Computed values

B2 NiAl (110) [#221] (12.2 Å slab) was studied in MACE-MPA-0 (machine-learned potential), where its E_surf equals 1.6 J/m². A nanosheet of AlCl3 [#12] (3 layers thick) was studied in HSE06 hybrid DFT, where its calculated electronic band gap equals 6.7 eV. Within LAK, 4H-Ge (0001) (H-passivated thin film, t = 20.0 Å) (remark: doubtful: it includes the strain energy of another functional's geometry) is found to have a surface formation energy with respect to the bulk and H2 molecules of 0.213 J/m². Within PBEsol+D3, cadmium-site gallium in CdO [#216] (1/16 substitution) (remark: doubtful: it includes the strain energy of another functional's geometry) is found to have a substitutional energy of -2.7 eV.